Task: estimate the ωB97M-V//ωB97X-D3(BJ) result for gaseous IrCp(NH3) (name: ammine(cyclopentadienyl)iridium).
Answer: Ir 5d character of the excess-electron orbital in the rearranged anion 88 %, Ir 6s character of the excess-electron orbital in the rearranged anion 6 % and RMS radius of the excess-electron orbital in the rearranged anion 1.4 angstrom

Task: estimate the ωB97M-V//ωB97X-D3(BJ) result for gaseous IrCp(NMe3) (name: (cyclopentadienyl)(trimethylamine)iridium).
Answer: Ir 5d character of the excess-electron orbital in the rearranged anion 88 %, Ir 6s character of the excess-electron orbital in the rearranged anion 7 % and RMS radius of the excess-electron orbital in the rearranged anion 1.4 angstrom